Simulation summary

unimolecular decomposition of HfOBr(g) to HfBr(g) and O(g)
functional: B2GP-PLYP-D3(BJ)//ωB97X-D3(BJ)
remark: not checked against measurements; spin-contaminated
bond dissociation energy at 0 K: 7.73 eV

clean Rh(111), reaction aniline → NHPh* + H* (by N-H scission), 0.99 nm² surface unit cell
functional: r²SCAN+rVV10
remark: not checked against measurements; r2SCAN+rVV10's magnetism here may be an artefact
reaction energy from the separated reactants to the adsorbed products, with the surface annealed: -2.97 eV